Simulation summary

- Sc2Ir3Al9 (Cmcm): r²SCAN shear modulus 89 GPa, Young's modulus 222 GPa
- In3N4Zr6 (P63/mmc): r²SCAN net magnetic moment 0.0 μB per atom
- GeSr4Te2 (I-42d): DD-RSH-CAM with spin-orbit coupling calculated excess of the least direct gap over the band gap by DD-RSH-CAM 0.05 eV
- Rb2KGaO(O2)2 (P-1): r²SCAN formation energy -1.3 eV per atom
- AsInO6Si (C2): HSE volume 13 Å³ per atom
- CuMg23Cd7GaO32 (P1), (100) surface: r²SCAN surface energy 1.3 J/m²
- La9O21PoTa2 (C2/m): r2SCANh formation energy -3.4 eV per atom
- TlLa15AcIr15O48 (P1): r2SCANh formation energy -2.3 eV per atom
- (001) C2NTaTcW surface (Amm2): r²SCAN surface energy 2.4 J/m²
- CsCuSe3Sn (Cmcm): r2SCAN+rVV10 net magnetic moment 0.0 μB per atom
- Cu2S3Si (Imm2): r²SCAN density 4.00 g/cm³, cohesive energy 4.08 eV/atom [measured: Cu2S3Si (tetragonal): density = 3.63 g/cm³ (300 K, low-temperature allotrope)]
- CN4Zr5 (R-3m): r²SCAN shear modulus 165 GPa, Young's modulus 408 GPa